compound	space group	functional	states at Fermi level with spin-orbit coupling [per eV per atom]
Zr₄Bi₂Sb	I4̄2d	DFT (r2SCAN)	0.70